## NaAlPb2O6 [R3], neutral sodium on the aluminum site (Na_Al), 40 atoms per supercell
DFT (PBEsol) results
total magnetization of the cell: 2 μB
largest atomic spin magnetic moment: 0.335 μB

## ordered BiSbSe1.5Te1.5, nanosheet
DFT (LDA) results
ionisation energy: 5.58 eV

## Y2ZnSn [P21/m], (010) surface plane, film 4.2 angstroms in thickness
DFT (r2SCAN) results
workfunction: 3.11 eV

## 1T-TiSe2 [P-3m1], germanium substituting for titanium (Ge_Ti), substituted fraction x = 1/9
DFT (LDA) results
remark: doubtful: it includes the strain energy of another functional's geometry
ΔE_sub: 3.49 eV

## ordered Hf0.25Zr0.5Ti0.25Si2 [Amm2], tungsten substituting for zirconium (W_Zr), substituted fraction x = 1/8
DFT (r2SCAN) results
ΔE_sub: 2.78 eV

## Li3RuO4 [P2/c]
PBEsol+DMFT results
largest long-lived d-shell local moment in the paramagnetic state: 2.302 μB
maximum equal-time d-shell moment: 2.624 μB

## MgMnRhPt, thin film exposing the (110) face, roughly 9 Å in thickness, outermost Mg sites occupied by Cd
PBEsol+DMFT results
largest long-lived d-shell local moment in the paramagnetic state: 4.023 μB
maximum equal-time d-shell moment: 4.113 μB

## In5Ga2Sb7 [F222], mercury substituting for indium (Hg_In) (site 3 of 3), substituted fraction x = 1/15
DFT (LDA) results
remark: doubtful: it includes the strain energy of another functional's geometry
ΔE_sub: 0.10 eV